## SrCaFe2As2F2 in P4mm
r2SCAN and PBEsol+U results
strongest infrared line: 245 cm-1
strongest infrared line's intensity: 844 km/mol
total infrared intensity: 2184 km/mol
highest polar longitudinal frequency: 398 cm-1

## BaAl2As2 in P2_1/c
r2SCAN+rVV10 results
remark: without LO-TO splitting
top optical phonon: 387 cm⁻¹

## BaZrTeO6 in P-31c, holes
r2SCAN + SOC results
Seebeck coefficient at 300 K (doping 1e+18 per cm³): 692 μV/K
Seebeck coefficient at 300 K (doping 1e+19 per cm³): 494 μV/K
Seebeck coefficient at 300 K (doping 1e+20 per cm³): 300 μV/K
Seebeck coefficient at 300 K (doping 1e+21 per cm³): 120 μV/K

## BaNbO2N in P4mm
r²SCAN results
rms displacement at 298 K (Ba, c): 0.087 Å
rms displacement at 298 K (Ba, perpendicular to c): 0.074 Å
rms displacement at 298 K (Nb, c): 0.066 Å
rms displacement at 298 K (Nb, perpendicular to c): 0.056 Å
rms displacement at 298 K (O, c): 0.099 Å
rms displacement at 298 K (O, perpendicular to c): 0.081 Å

## GaSiO3 in P-31m, temperature: 300 K
r²SCAN results
lattice thermal conductivity within one 100 nm grain (a): 18 W/(m K)
lattice thermal conductivity within one 100 nm grain (b): 18 W/(m K)
lattice thermal conductivity within one 100 nm grain (c): 6.8 W/(m K)

## Cu2CdSiTeS3 in Cm
r²SCAN results
nearest neighbours (Si–S): 2.16 Å
nearest neighbours (Cu–S): 2.31 Å
nearest neighbours (Si–Te): 2.49 Å
nearest neighbours (Cd–S): 2.55 Å

## ordered Rb0.5Li0.5CeS2 in Cmcm, temperature: 600 K
r2SCAN+rVV10 results
frequency below which heat is carried in 100 nm grains (50%): 47 cm-1
frequency below which heat is carried in 100 nm grains (90%): 126 cm-1

## MgWO4 in Pbcn, at 600 K
r²SCAN results
lattice thermal conductivity (a): 3.0 W/(m K)
lattice thermal conductivity (b): 2.9 W/(m K)
lattice thermal conductivity (c): 3.0 W/(m K)